r2SCAN run on PdAu3Be4 (R3, no. 146) finished: electron-phonon resistivity at 300 K = 18.0 μΩ·cm
Boltzmann equation in PET-OMat, on a structure that the potential relaxed and DFT didn't run on bunsenite (NiO), temperature: 300, grain: 20 (remark: without scattering by spins) finished: phononic thermal conductivity κph parallel to the crystallographic b axis at 300 K from the BTE with a machine learning potential (MLP) = 33.47 W/(m·K), lattice contribution to the c-axis thermal conductivity at 300 K from Boltzmann transport theory with a machine learning potential (MLP) = 33.47 W/(m·K), average lattice thermal conductivity at 300 K for a grain size of 20 nm (BTE, machine-learning potential) = 8.60 W/(m·K); vs expt.: thermal conductivity = 20 W/(m K) (ceramic, 300 K, 11.5% porosity)
r2SCAN, with a whole hole run on CsW2(NO2)F14 (P-1, no. 2), element: O, hole: whole finished: first inflection point of the O K-edge with a full core hole = 535.2 eV, full-core-hole first-peak position in O 1s XAS = 535.6 eV, absorption cross-section at the first O K-edge peak with a full core hole = 4.744 Mb, position of the most intense feature in the oxygen K-edge spectrum calculated with a full 1s hole = 535.6 eV
r2SCAN run on YTa3O9 (P2_1/m, no. 11) finished: formation enthalpy = -3.31 eV atom⁻¹